Simulation summary

We ran HSE06 on r2SCAN+rVV10 geometries on a stack of α-In2Se3-type Ga2Se3 (fourfold side down), α-In2Se3-type Ga2Se3 (fourfold side up) and α-In2Se3-type Ga2Se3 (fourfold side up) (bottom to top) in AbBcA BaCcB CbAaC stacking (sites lettered from the bottom, anions in capitals) (remark: not checked against measurements) and found that its contribution of layer 2 from the bottom to the conduction band minimum is 4 % and its contribution of layer 3 from the bottom to the conduction band minimum is 96 %.

When the second transition state in the aqueous cleavage of the Si-N bond of Si(NH2)3-NH2 (a cluster model of silicon nitride) by two HF (3 further explicit waters, etchant at 1 mol/L, its parts already together, associative path; at this point: 2 H transfers) is calculated with B3LYP-D4/C-PCM, the Si–N_LG distance (LG: leaving group) is 1.990 angstrom and the imaginary frequency magnitude is 366 cm-1.

We ran r2SCAN+rVV10 on wurtzite AlN alloyed with B at 16.7% of the cation sites ((0001) film, -1% biaxial strain, one Al₄₀B₈N₄₈ SQS, single-domain) and found that its elastic stiffness coefficient C33, clamped-ion contribution is 536 GPa.

We ran PBEsol + Boltzmann transport on hcp Ru(11-20) with 16.3 O atoms per nm², deposited at random and annealed (mean of 2 samples, 80 Å² surface cell) (remark: the same calculation in r2SCAN missed its lab check) and found that its diffusivity of surface scattering, 1 - p (0 if perfectly specular) is 0.782, its (ρ_film − ρ_0)·t/2 for a thick film with two identical surfaces, averaged over current directions is 6.05 μΩ cm nm, its (ρ_film − ρ_0)·t/2 for a thick film with two identical surfaces, j ∥ [0001] is 3.50 μΩ cm nm and its (ρ_film − ρ_0)·t/2 for a thick film with two identical surfaces, j ∥ [11̄00] is 8.60 μΩ cm nm.

We ran ωB97M-V//r2SCAN+rVV10 on the ligand transfer F* + SnCl4 → Cl* + SnFCl3, which hands Cl to a top Al atom (originally bonded to 5 F) on α-AlF3(01-12) at its fivefold site (1.92 nm² cell) (remark: r2SCAN+rVV10 missed its lab check on barriers; no saddle was found; the ligand ends on another atom) and found that its ΔE‡ relative to the adsorbed state is 2.04 eV.

When the reaction H* + H* → H2(g) (recombinative desorption) at facing atoms of two dimer rows (Si-H and Ge-H) on otherwise bare Si(001)-(2×1) (2.36 nm² slab cell) is calculated with r2SCAN+rVV10 (remark: this method missed its lab check on barriers; a bare dimer is flat rather than buckled in some state; a spin crossing wasn't calculated; a state with two lone dangling bonds may have a lower, spin-polarized form; its electronic state is in doubt), the reverse barrier from the adsorbed products is 0.42 eV.

When a Si atom (in C2H6Si; bonded to 2 C, and to 3 Rh of the surface) of reacted SiMe3Cl (split into C2H6Si (on Rh), CH3 (on Rh) and Cl (on Rh)) on adsorbate-free Rh (111) facet (at a coverage of 1.01/nm²) is calculated with r2SCAN ΔSCF on r2SCAN+rVV10 geometries (remark: not checked against measurements; other products may be lower), the BE(Si 2p3/2) + Φ(adsorbate-free surface) − BE(Si 2p3/2, Si bonded to 3 C and Cl in SiMe3Cl gas) is -2.55 eV, the initial-state part of the Si 2p3/2 shift (relative to Si bonded to 3 C and Cl in gaseous SiMe3Cl, after adding the adsorbate-free surface's work function) is 0.57 eV and the final-state (screening) part of the Si 2p3/2 shift (relative to Si bonded to 3 C and Cl in gaseous SiMe3Cl, after adding the adsorbate-free surface's work function) is -3.12 eV.

We ran HSE06 hybrid DFT on a S substitutional on O in monoclinic ZnGaInO₄ (P2/m) (cation-ordered structure, O site coordinated by 2 Ga + 2 Zn, average distance 2.03 Å, total magnetic moment 1 μB for q = +1 and 0 μB for q = 0, metastable configuration for q = 0) (remark: one charge is never the lowest (negative U)) and found that its transition level ε(+1/0) measured from the VBM is 0.85 eV and its transition level ε(+1/0) measured down from the CBM is 2.17 eV.

When the gas-phase protolysis Pt(MeCp)(CH3)3 + CH3OH → Pt(CH3O)(CH3)3 + MeCpH (MeCpH: 1-methylcyclopentadiene) is calculated with transition-state theory with Eckart tunneling on ωB97M-V//ωB97X-D3(BJ) (remark: this method missed its lab check on rates), the decadic logarithm of the reaction rate constant in cm³ per molecule per second at 100 °C in the high-pressure limit is -29.4, the decadic logarithm of the reaction rate constant in cm³ per molecule per second at 200 °C in the high-pressure limit is -25.6, the decadic logarithm of the reaction rate constant in cm³ per molecule per second at 300 °C in the high-pressure limit is -23.6 and the decadic logarithm of the reaction rate constant in cm³ per molecule per second at 400 °C in the high-pressure limit is -22.3.

We ran ωB97M-V without VV10//ωB97X-D3(BJ) on gaseous B(SiH3)Cl2 (name: dichloro(silyl)borane) and found that its molecular dipole moment is 0.47 D.

We ran PBEsol on r2SCAN+rVV10 geometries on a 180° domain wall of (010) orientation in Zr₀.₉₁₁Si₀.₀₈₉O₂ in its polar orthorhombic Pca2_1 structure (tetragonal distortion of opposite sign in the two domains, polar layers at the same height, Pbca locally, 1 random configuration, cell size 168 sites) (remark: not checked against measurements; a lower form on the path isn't counted) and found that its wall energy is 43 mJ/m².

When oxygen vacancy near the a-HfO₂/a-SiO₂ interface (0.3 Å into the amorphous HfO2 from interface 1, total charge 0, reaction: the O vacancy + H2 → 2 H on its cations) is calculated with r2SCAN + transition-state theory with a kT/h prefactor (remark: one path at one site in one model; the H2 is bound to the site; not checked against measurements), the zero-point-corrected log10 of the reverse reaction rate in s⁻¹ at 125 °C is -3.5 and the zero-point-corrected log10 of the reverse reaction rate in s⁻¹ at 400 °C is 3.4.

When vacancy-assisted Pd migration in cubic TiN (Fm3̄m) (replacing nitrogen, with a nitrogen-site vacancy as its partner) is calculated with r2SCAN meta-GGA (remark: this method missed its lab check), the activation energy for diffusion with a frozen-in vacancy concentration is 3.56 eV.

We ran HSE06 hybrid DFT on Ir_Mo point defect in suspended monolayer 2H-MoTe₂ (remark: such sites, shapes and spins missed their lab check) and found that its total spin moment, charge state +2 is 1 μB, its d(Ir–Te) to the nearest neighbour at q = +2 is 2.60 angstrom, its net Bader charge of Ir in the +2 charge state is -0.59 e, its total spin moment, charge state +1 is 0.0 μB, its d(Ir–Te) to the nearest neighbour at q = +1 is 2.58 angstrom and its net Bader charge of Ir in the +1 charge state is -0.59 e.

When gaseous BMe(OMe)2⁺ (doublet, cation of: dimethoxy(methyl)borane) is calculated with ωB97X-D3(BJ), the Hirshfeld atomic charge of B is 0.33 e, the Hirshfeld charge on the CH₃ ligand is 0.08 e, the q_min (Hirshfeld, one OMe ligand) is 0.08 e, the maximum methoxo ligand charge (Hirshfeld) is 0.51 e, the B Hirshfeld spin population is 0.02 and the Hirshfeld spin population on the methyl ligand is 0.04.

We ran r2SCAN meta-GGA on hexagonal SnPdLu (P6̄2m) (after r2SCAN structural relaxation) and found that its product of bulk resistivity and electron mean free path for current along a, with constant mean free path is 43.3 ×10⁻¹⁶ Ω m², its (ρ₀λ)_c, constant mean free path is 11.0 ×10⁻¹⁶ Ω m² and its ρ_0λ from the directionally averaged conductivity in the constant-mean-free-path approximation is 21.8 ×10⁻¹⁶ Ω m².

When Ru on Si's site in a stack of amorphous SiO2 between Ru(0001) electrodes with 1.1 more O per nm² (z = 2.1 Å from the electrode's outer plane, interface 1, 4 O coordination, 10.5×10¹³ cm⁻²) is calculated with r2SCAN meta-GGA (remark: one site in one model; includes another atom's leaving its site; not checked against measurements), the formation energy at the electrode's Fermi level (against hcp Ru and Si) is 4.95 eV.

When perovskite-structured BiAlO₃ (fully relaxed, space group R3c, pseudocubic a ≤ b ≤ c, single-domain response at constant strain, 0 K) is calculated with DFT (PBEsol) (remark: not checked against measurements; the cell is polar, so this may be a frozen ferroelectric's response), the ε_a(0) is 53.7, the static ε_r along b is 53.9 and the c-axis static dielectric constant is 53.9.

When EtCOOH adsorbed on bare α-MoO3(010) (associative (non-dissociative) adsorption at 0.77 nm⁻²) is calculated with HSE06-D3//r2SCAN+rVV10, the adsorption energy, negative when adsorption is favourable is -0.47 eV.

When the band of the Al-O stretch of OH bonded to two Al and Hf (mixed with the skeletal bend at Al bonded to six O; the higher in wavenumber of 2 such; one mode per cell) at the reacting site after the step O-H* + O-HfCl3* → (O)2HfCl2* + HCl (earlier: HfCl4 binds at O-H and loses Cl as HCl) on hydroxylated α-Al₂O₃(0001) surface with 15.3 bridging OH groups per nm² (lateral cell size 1.4 nm²) is calculated with r2SCAN+rVV10 (remark: the product may have lower forms), the ⟨d⟩ of the stretching bonds is 1.818 angstrom and the longitudinal Cartesian force constant between the bonded atoms is 10.8 eV/Å².

When the (213̄0) 180° domain wall in wurtzite BeO (kinked IDB*, kink spacing 2½ cells, migrating by kink motion) is calculated with LDA on r2SCAN+rVV10 geometries (remark: not checked against measurements), the wall energy is 281.3 mJ/m² and the energy barrier for domain-wall motion by one step, per unit area is 201.3 mJ/m².

When an O atom (bonded to 4 In; 3.35 Å from the defect) at an O vacancy holding one H (charge -1; as H on metal; the missing O was bonded to 2 In and 2 Zn; nearest metals Zn at 1.8 Å, Zn at 1.9 Å, In at 2.1 Å, In at 2.5 Å and Zn at 3.6 Å) in amorphous In-Ga-Zn oxide (In:Ga:Zn = 4:2:3) is calculated with r2SCAN meta-GGA (remark: not checked against measurements; a learned potential made the glass; it may ionize in a larger cell; metals trap two of the electrons, and in HSE06 such forms are almost never as stable as charge +1; without the cell's charged background, about 0.2 eV higher per unit of positive charge; with the core hole its sign may differ), the initial-state O 1s core-level binding energy shift relative to the O average in the defect-free film is 0.37 eV and the initial-state O 1s core-level binding energy shift relative to the same atom in the defect-free structure is -0.04 eV.

When a Ga atom (bonded to 4 O; 3.55 Å from the defect) at interstitial H (charge -1; as H on metal; nearest metals Zn at 1.9 Å, In at 1.9 Å, Ga at 2.6 Å, In at 2.8 Å and Zn at 2.8 Å) in In-Ga-Zn oxide (amorphous, 1:3:2 metal atomic ratio) is calculated with r2SCAN meta-GGA (remark: not checked against measurements; a learned potential made the glass; usually not the lowest form at this charge; includes a lasting rearrangement of the glass; without the cell's charged background, about 0.2 eV higher per unit of positive charge; with the core hole its sign may differ), the initial-state Ga 1s core-level binding energy shift relative to the Ga average in the defect-free film is 0.35 eV and the initial-state Ga 1s core-level binding energy shift relative to the same atom in the defect-free structure is -0.07 eV.

We ran r2SCAN-D4//ωB97X-D3(BJ) on the reaction AsClBr₂(g) → AsClBr(g) + Br(g) (remark: not checked against measurements) and found that its dissociation energy at 0 K is 2.61 eV.

When a Cl atom (bonded to Mo, and to Hf of the surface; one of 2 alike) of intact adsorbed MoO2Cl2 on HfO₂(1̄11) (monoclinic, clean surface) (at a coverage of 0.76/nm²) is calculated with HSE06 ΔSCF on r2SCAN+rVV10 geometries (remark: not checked against measurements), the Cl 2p3/2 core-electron binding energy shift (ΔCEBE) relative to Cl bound to Mo in an isolated MoO₂Cl₂ molecule is -2.64 eV.

We ran DFT-LDA on charge-compensated La/Ce co-doped polar orthorhombic HfO₂ (Pca2_1) with La on 6.25% and Ce on 3.12% of cation sites and vacancies on 1.56% of O sites (zero pressure, single Hf₂₉La₂CeO₆₃ SQS realization, uniform (no nucleation or domain walls) switching through the tetragonal phase) (remark: the same calculation in r2SCAN+rVV10 missed its lab check; the tetragonal structure is distorted; real films switch at far lower fields) and found that its E_c (intrinsic, max. path slope, forward) is 21.0 MV/cm and its intrinsic coercive field from the maximum slope of the switching path, backward is 8.9 MV/cm.

When ZrO₂:Sc,Nb (6.25 and 6.25 cat%, respectively) in the monoclinic P21/c phase (no applied stress, one SQS realization with cell contents Zr₂₈Sc₂Nb₂O₆₄) is calculated with DFT (PBEsol), the mean static dielectric constant at fixed strain is 21.4, the smallest principal static relative permittivity, strain-clamped is 17.3, the ε_2^S (static, ε_1^S ≤ ε_2^S ≤ ε_3^S, principal values) is 22.5 and the highest principal component of the static clamped-strain permittivity is 24.5.

We ran DFT-LDA on wurtzite GaN alloyed with Lu at 33.3% of the cation sites ((0001) film, 0% biaxial strain, one Ga₃₂Lu₁₆N₄₈ SQS, single-domain) (remark: the same calculation in r2SCAN+rVV10 missed its lab check) and found that its piezoelectric strain coefficient d33,f of a clamped thin film, normal to the film plane is 7.93 pm/V.

We ran r2SCAN+rVV10 on Al_Zn substitutional defect at the 180° DW on (101̄0) in wz-ZnO (IDB* zigzag wall, q = +1, 201 Å² of wall per defect) and found that its minimum bond length at Al in the minimum-energy configuration at the domain wall is 1.78 angstrom, its Bader charge of Al at its most stable site at the domain wall is 2.56 e, its minimum bond length at Al in the domain where the defect is lowest in energy is 1.79 angstrom and its Bader atomic charge of Al in the domain where it is most stable is 2.56 e.

When the gas-phase dissociation AlMe(OEt) → AlMe + OEt is calculated with ωB97M-V//ωB97X-D3(BJ) (remark: not checked against measurements; a structure keeps a stray imaginary mode), the dissociation energy at 0 K is 3.16 eV.

When substitutional Bi on the Si site at the Lomer dislocation core in cubic Si (Fd3̄m) (Burgers vector 1/2⟨110⟩, line along ⟨110⟩, glide plane (001), core structure: 5/7 ring, one defect per 15.4 Å of line) is calculated with HSE06 on r2SCAN geometries (remark: the same calculation in r2SCAN missed its lab check; the crystal between the cell's cores is strongly sheared), the E_b to the dislocation (q = +1, E_b > 0 attractive) is 0.92 eV.

We ran r2SCAN+rVV10 on the etch step *Ir + *OH + HCl(g) → *Ir-Cl + H2O(g) (HCl turning OH into H2O; once the site has reacted with 1 HCl) on Ir(111), with a quarter layer of O in fcc hollows (2×2) (lateral cell area of 1.02 nm²) and found that its ZPE correction to the reaction energy (separated reactants → separated products) is 0.06 eV.